Simulation summary

DFT-r2SCAN gives LaCuIn (space group P-62m) a G-modulus of 31 GPa and a Young's modulus of 81 GPa.
r2SCAN+rVV10 gives triclinic Mg8O7(OH)2 (space group P-1) a G-modulus of 97 GPa and a Young's modulus of 237 GPa.
DFT-r2SCAN predicts that rhombohedral Sr4Be3Ge3F2 (space group R3m) has a G-modulus of 45.8 GPa and a Young's modulus of 109 GPa.
r2SCAN+rVV10 gives rhombohedral NaZn4Sb3 (space group R-3m) a G-modulus of 16 GPa and a Young's modulus of 41 GPa.
DFT-r2SCAN gives orthorhombic BaBe4O5 (space group Fmm2) a G-modulus of 61 GPa and a Young's modulus of 158 GPa.
DFT-r2SCAN gives tetragonal Yb2InSi2 (space group P4/mbm) a G-modulus of 49.4 GPa and a Young's modulus of 119 GPa.
DFT-r2SCAN gives orthorhombic LiLa2HO3 (space group Immm) a G-modulus of 80 GPa and a Young's modulus of 199 GPa.
DFT-PBE gives hexagonal LiBC (space group P6_3/mmc) a G-modulus of 130 GPa and a Young's modulus of 304 GPa.
DFT-r2SCAN gives hexagonal CeSi2 (space group P6/mmm) a G-modulus of 52 GPa and a Young's modulus of 132 GPa.
r2SCAN+rVV10 predicts that CsAgF3 (space group I4/mcm) has a G-modulus of 23 GPa and a Young's modulus of 59 GPa.
r2SCAN+rVV10 predicts that tetragonal BaAgSeF (space group P4/nmm) has a G-modulus of 26 GPa and a Young's modulus of 67 GPa.
DFT-r2SCAN predicts that triclinic Li3Ge2Si4N9 (space group P1) has a G-modulus of 116 GPa and a Young's modulus of 279 GPa.